Simulation summary

PBEsol + harmonic transition-state theory on rescaled r2SCAN geometries and vibrations predicts that interstitial Cl diffusion in titanium disilicide (TiSi2) [Fddd, no. 70] (slowest diffusion direction [010], axes ordered a ≤ b ≤ c, in the ground state Cl occupies the site of a kicked-out Si atom) (remark: not checked against measurements; most of the impurity would be trapped at vacancies, so a measured diffusivity would be lower) has a log10 of the diffusion coefficient in m²/s at 100 °C of -25.4, a log10 of the diffusion coefficient in m²/s at 400 °C of -17.0, a log10 of the diffusion coefficient in m²/s at 800 °C of -13.2, an activation energy for diffusion from the Arrhenius slope at 400 °C of 1.39 eV and a base-10 logarithm of the Arrhenius prefactor for diffusion in m²/s at 400 °C of -6.7.